Calculated properties

r2SCAN, for the best-conducting or the mean polarisation run on Mg3In3Ge2 (space group P63/mcm) finished: lowest plasmon excitation energy (polarization-averaged or polarized along the best-conducting direction) = 12.51 eV
r2SCAN+rVV10, for the best-conducting or the mean polarisation run on LaPrTe2 (space group R-3m) (remark: above a zero of ε1 at 2.19 eV that is too damped to count) finished: lowest plasmon excitation energy (polarization-averaged or polarized along the best-conducting direction) = 10.25 eV
r2SCAN, for the best-conducting or the mean polarisation run on Rb₂LiCu₅Se₆ (space group P4̄m2) finished: lowest plasmon excitation energy (polarization-averaged or polarized along the best-conducting direction) = 2.03 eV
r2SCAN+rVV10, for the best-conducting or the mean polarisation run on LiNiGa2 (space group Fm-3m) (remark: above a zero of ε1 at 1.76 eV that is too damped to count) finished: lowest plasmon excitation energy (polarization-averaged or polarized along the best-conducting direction) = 14.38 eV
r2SCAN, for the best-conducting or the mean polarisation run on Y4NbN5 (space group C2/m) finished: lowest plasmon excitation energy (polarization-averaged or polarized along the best-conducting direction) = 1.84 eV
r2SCAN, for the best-conducting or the mean polarisation run on Ca₂Nd₂TeSe₃ (space group I4/mmm) finished: lowest plasmon excitation energy (polarization-averaged or polarized along the best-conducting direction) = 1.86 eV
r2SCAN, for the best-conducting or the mean polarisation run on Ca9Pd (space group P63/mcm), wavelength: 633, thickness: 10 finished: lowest plasmon excitation energy (polarization-averaged or polarized along the best-conducting direction) = 4.02 eV
r2SCAN+rVV10, for the best-conducting or the mean polarisation run on ScTiN₂ (space group R3̄m) finished: lowest plasmon excitation energy (polarization-averaged or polarized along the best-conducting direction) = 1.99 eV
r2SCAN+rVV10, for the best-conducting or the mean polarisation run on ZrBeAl (space group P6̄m2) (remark: above a zero of ε1 at 1.37 eV that is too damped to count) finished: lowest plasmon excitation energy (polarization-averaged or polarized along the best-conducting direction) = 16.94 eV
r2SCAN, for the best-conducting or the mean polarisation run on Sn2TaSe2 (space group P63/mmc) (remark: above a zero of ε1 at 4.21 eV that is too damped to count) finished: lowest plasmon excitation energy (polarization-averaged or polarized along the best-conducting direction) = 18.34 eV
r2SCAN+rVV10, for the best-conducting or the mean polarisation run on CaY3Te3I2 (space group P3m1) finished: lowest plasmon excitation energy (polarization-averaged or polarized along the best-conducting direction) = 1.88 eV
r2SCAN+rVV10, for the best-conducting or the mean polarisation run on AsTe₃ (space group R3̄m) finished: lowest plasmon excitation energy (polarization-averaged or polarized along the best-conducting direction) = 5.81 eV
r2SCAN, for the best-conducting or the mean polarisation run on Tb₄HfAl₁₅ (space group R3̄m) (remark: above a zero of ε1 at 0.67 eV that is too damped to count) finished: lowest plasmon excitation energy (polarization-averaged or polarized along the best-conducting direction) = 15.34 eV
r2SCAN, for the best-conducting or the mean polarisation run on Sr₂AlRhO₆ (space group Fm3̄m) finished: lowest plasmon excitation energy (polarization-averaged or polarized along the best-conducting direction) = 1.35 eV
r2SCAN+rVV10, for the best-conducting or the mean polarisation run on Tl₂CdTaS₂ (space group R3m) (remark: above a zero of ε1 at 4.50 eV that is too damped to count) finished: lowest plasmon excitation energy (polarization-averaged or polarized along the best-conducting direction) = 10.67 eV
r2SCAN, for the best-conducting or the mean polarisation run on ScAl5N5 (space group P3m1) (remark: above a zero of ε1 at 1.22 eV that is too damped to count) finished: lowest plasmon excitation energy (polarization-averaged or polarized along the best-conducting direction) = 20.81 eV